Computed values

Calculations on the reaction AlMe2* → AlMe* + Me* (further dissociation; following AlMe3 → AlMe2* + Me*; the grafted Al is bonded to two Ge of the surface) on unpassivated Ge(100) p(2×2) surface with buckled dimers (A = 1.28 nm² per surface cell) with RPBE//r2SCAN+rVV10 (remark: not checked against measurements) yield an energy barrier of 0.84 eV and a backward reaction barrier of 0.86 eV.
With rev-vdW-DF2//r2SCAN+rVV10, we obtain for the reaction C2H5* + H* → C2H6(g) (recombinative desorption) at two bonded surface atoms (Ga-C2H5 and Sb-H) on otherwise uncovered (110) surface of GaSb (A = 1.58 nm² per surface cell) (remark: r2SCAN+rVV10 missed its lab check on barriers) an energy barrier of 1.18 eV and a ΔE‡_rev (adsorbed products) of 1.83 eV.